Simulation summary

Nb3Au2 (I4/mmm) was studied in PBEsol, where its density of states within about 0.2 eV of the Fermi level equals 0.690 states/eV per atom.
Within r²SCAN, AuHfPd (I4mm, No. 107) is found to have a density of states within about 0.2 eV of the Fermi level of 0.332 states/eV per atom, a mean Fermi velocity of 6.061 10⁵ m/s, a shear modulus (Hill average) of 65.43 GPa, a Young's modulus (Hill average) of 174.7 GPa, an elastic constant C11 of 219.8 GPa and an elastic constant C12 of 169.0 GPa.
Cu2GeS3 (Imm2, No. 44) was studied in LDA, where its density of states within about 0.2 eV of the Fermi level equals 0.089 states/eV per atom.
Within PBEsol, FeNbNi2 (P4/mmm, No. 123) is found to have a density of states within about 0.2 eV of the Fermi level of 1.002 states/eV per atom, a mean Fermi velocity of 2.540 10⁵ m/s, a spin polarisation near the Fermi level of -49.47 %, a largest spin moment on one atom of 2.224 μB, a magnetocrystalline anisotropy (positive for an easy axis) of -0.083 meV/atom and a magnetocrystalline anisotropy per volume (positive for an easy axis) of -1.062 MJ/m³.